We ran r2SCAN meta-GGA on orthorhombic Be3Zn2Si5N10 [I212121, orthorhombic] and found that its density is 4.00 g cm⁻³ and its crystal binding energy relative to isolated atoms is 5.45 eV atom⁻¹.

We ran r2SCAN meta-GGA on tetragonal ordered Mg0.5Hg0.5Se [I-42d, tetragonal] and found that its formation energy from the elements is -0.85 eV atom⁻¹.

We ran r2SCAN meta-GGA on monoclinic GaLu3SrSiO9 [P21/c, monoclinic] and found that its formation energy from the elements is -3.35 eV atom⁻¹.

When tetragonal Zn2CsAs2 [I4/mmm, tetragonal] is calculated with r2SCAN meta-GGA, the bulk resistivity at room temperature is 31.8 uOhm cm.

We ran DFT (PBEsol) on monoclinic NbHo3O7 [P21/c, monoclinic] (remark: 4f moments left out) and found that its magnetic moment per atom is 0.00 μB per atom.

When monoclinic Re2Rb4O9 [P21, monoclinic] is calculated with r2SCAN0, the formation energy from the elements is -1.88 eV atom⁻¹.

We ran r2SCAN meta-GGA on orthorhombic Zn7Ba3O10 [Cmc21, orthorhombic] and found that its low-frequency dielectric constant is 14.4.

We ran Meep, on r2SCAN on hexagonal SnPtLu [P-62m, hexagonal] and found that its image contrast of the mask's dense lines is 94.7 % and its mask's best-focus shift between two pitches is 7.4 nm.

We ran HSE06 hybrid DFT on rhombohedral Sc2Zn4AgNaO8 [R-3m, rhombohedral] and found that its calculated Eg (direct) is 3.27 eV.

We ran r2SCAN meta-GGA on hexagonal Co3Mn3GeSiP [P-6, hexagonal] and found that its modulus of rigidity (G) is 100 GPa and its elastic modulus is 254 GPa.

We ran r2SCAN+rVV10 on LiBe5NOF12 [P1] and found that its calculated band gap is 2.95 eV.

We ran r2SCAN+U on orthorhombic NiNa2O2 [Immm, orthorhombic] (temperature: 300) and found that its phonon thermal conductivity in the c direction at 300 K from the BTE with r2SCAN+U force constants is 9.55 W/mK.